Simulation summary

Calculations on a sheet of Ga2SeS [Pm] (2 layers) with TASK yield an ionization potential of 5.91 eV.
With DFT-HSE06, we obtain for CaPt2Ga2 [#129] (remark: doubtful: it includes the strain energy of another functional's geometry) a formation energy of -0.97 eV per atom.
With DFT (LDA), we obtain for a nanosheet of MnS5F [#1] (2-layer) a density of states within about 0.2 eV of the Fermi energy of 0.311 states/eV per atom, a spin polarization ratio near the Fermi energy of 21.97 % and a maximum spin magnetic moment on a single atom of 4.008 μB.
With revTPSS, we obtain for BiSb5SeTe8 [#1] a calculated maximum bandgap in the neighbourhood of the Fermi energy of 0.323 eV and a calculated E_gap (HOMO-LUMO) of 0.323 eV.
Calculations on SrSc4Ni5 [#123] with WC yield a density of states within about 0.2 eV of the Fermi energy of 0.641 states/eV per atom.
With DD-r2SCANH, we obtain for calcium metagermanate wollastonite a calculated maximum bandgap in the neighbourhood of the Fermi energy of 7.346 eV and a calculated E_gap (HOMO-LUMO) of 7.346 eV.
Calculations on the (100) surface of BaAg2GeS4 [I222] (10.0 Å film) with HISS (remark: doubtful: a label or description may not fit the structure that was computed) yield an ionization potential of 6.18 eV.
Calculations on substitutional cadmium on the silicon site in hexagonal chromium disilicide (dopant: Cd, 4.17%) with mBJ (remark: doubtful: the moment doesn't fit the electron count, so bands are partly filled on this k-mesh) yield a net μ_spin per cell of 1.493 μB and a maximum spin magnetic moment on a single atom of 0.558 μB.
Calculations on a neutral arsenic-on-tellurium antisite defect (site 2 of 2) in Sc6GeAs2Te3 [#2] (36-atom supercell) with DFT-r2SCAN yield a mean outward relaxation of the nearest neighbours around the defect of -0.178 Å and a max. displacement of host atoms of 0.188 Å.
With r2SCAN+rVV10, we obtain for substitutional copper on the manganese site in a sheet of HMnCl3 (1 out of 6) (remark: not the ground state; doubtful: the cell isn't fully relaxed) a net μ_spin per cell of 26 μB and a maximum spin magnetic moment on a single atom of 4.542 μB.
Calculations on As substituting for S (site 6 of 8) in CdZn7S8 [Pm] (1 in 16) with DFT-HSE06 (remark: doubtful: the k-mesh, or the interpolation on it, may be too coarse) yield a net μ_spin per cell of 1 μB and a maximum spin magnetic moment on a single atom of 0.307 μB.
Calculations on a neutral Na vacancy in KNaNbOF5 [P4/nmm] (36-atom cell) with TASK yield a net μ_spin per cell of 1 μB and a maximum spin magnetic moment on a single atom of 0.318 μB.
Calculations on a Ti3W4(0001) slab [#166] (12.7 Å thick) with WC (remark: doubtful: it includes the strain energy of another functional's geometry) yield a surface energy σ of 3.48 J m-2.
With PBEsol+U, we obtain for the (100) surface plane of cesium uranate (Cs2UO4) [#139] (4.4 Å thick) an ionization potential of 3.82 eV.
Calculations on GaB4AsP3Sb [P1] with PET-OMAD-S (machine-learned potential) yield a speed of sound (longitudinal, polycrystalline) of 7.337 km s⁻¹, a polycrystalline shear wave velocity of 4.448 km s⁻¹ and an elastic Debye temperature θ_D of 600.2 K.
Calculations on manganese aluminum (MnAl) [#221] with PBEsol+DMFT yield a maximum long-time d-shell magnetic moment in the paramagnetic phase of 2.483 μB and a maximum equal-time d-shell moment of 2.916 μB.